First-principles data

Ba2ScTaS6 in P21/c
functional: r²SCAN
formation energy: -2.0 eV per atom

monoclinic Fr2In2As2O in #12
functional: r2SCAN+rVV10
formation energy: -0.9 eV per atom

monoclinic Cs4RbReO6 in #12
functional: r²SCAN
formation energy: -1.8 eV per atom

triclinic C30H14F10 in #2
functional: r2SCAN+rVV10
formation energy: -0.3 eV per atom

orthorhombic Fe3Pd2Pt in #65
functional: r²SCAN
formation energy: -0.2 eV per atom

monoclinic SnSbF5 in #9
functional: r²SCAN
formation energy: -2.4 eV per atom

NaMnBO3 in C2/c
functional: r2SCAN+U
formation energy: -2.3 eV per atom

tetragonal BiNpTe in #129
functional: r2SCAN+rVV10
formation energy: -1.0 eV per atom

tetragonal Ti2NbCu2Zn5 in #127
functional: r²SCAN
formation energy: -0.1 eV per atom

Mg4Pd7Pt in P-1
functional: r²SCAN
formation energy: -0.5 eV per atom

SrRhBi3 in Pmn21
functional: r2SCAN+rVV10
formation energy: -0.5 eV per atom

orthorhombic Nb3GeC in #63
functional: r²SCAN
formation energy: -0.6 eV per atom

tetragonal Mn3Pt12Sn in #123
functional: r²SCAN
formation energy: -0.5 eV per atom

hexagonal LaGaAl in #187
functional: r²SCAN
formation energy: -0.7 eV per atom

orthorhombic Nb3Mo3B4 in #38
functional: r²SCAN
formation energy: -0.6 eV per atom

HfIr6Si4 in P-6m2
functional: r²SCAN
formation energy: -0.8 eV per atom